Computed values

## zinc-blende InP [F-43m], vacant P site next to Mg on the In site, charge-state-specific ground-state geometry
HSE results
lowest eigenvalue of the elastic dipole tensor in charge state +2, with the Fermi level at the VBM (positive for lattice expansion): 8.2 eV
P_2 (principal elastic dipole components ordered P_1 ≤ P_2 ≤ P_3, positive = expansive), q = +2, E_F = E_VBM: 10.3 eV
maximum principal elastic dipole, charge +2, E_F − E_VBM = 0 (positive for expansion): 10.3 eV

## otherwise clean Si(001)-(2×1) with rebonded SB step edges, reaction SiH2CH3* → SiH2* + CH3* (decomposition of an adsorbed fragment; the group's CH3 moves to a surface Si atom that is two bonds from its site, and its Si atom bonds to a surface Si atom that is bonded to its site) at two neighbouring rebonded atoms at a step's foot (Si-SiH2CH3 and Si-H), surface cell area 4.73 nm²
transition-state theory on r2SCAN+rVV10 results
remark: this method missed its lab check on barriers; a bare dimer is flat rather than buckled in some state; its electronic state is in doubt; the steps were kept buckled, though a level form with spins is lower in some methods
log10 of k in 1/s for the activated step at a temperature of 400 °C: 2.0
log10 of k in 1/s for the activated step at a temperature of 600 °C: 4.2
log10 of k in 1/s for the activated step at a temperature of 800 °C: 5.6
log10 of k in 1/s for the activated step at a temperature of 1000 °C: 6.6

## amorphous InGaZnO4 (cooled at 3 K/ps), O atom (bonded to 2 In and 1 Ga; 3.13 Å from the defect) at interstitial H (charge +1; as a hydroxyl; nearest metals In at 2.6 Å, In at 2.6 Å, In at 2.6 Å, Zn at 2.7 Å and Zn at 3.0 Å)
LAK on r2SCAN geometries results
remark: such values missed their lab check; a learned potential made the glass
¹⁷O QCC (C_Q): 4.57 MHz

## single hydrogen solute atom on a substitutional site 1.9 Å below the (100) surface of palladium, H at the side of the vacancy, vacancy formation included
rev-vdW-DF2 results
h_H above the clean-surface top atomic plane: 0.25 angstrom
distance of H from the ideal lattice position: 2.18 angstrom
r(H–nearest Pd): 1.94 angstrom
net Bader charge of H: -0.07 e
maximum atomic displacement d_max in the host: 0.11 angstrom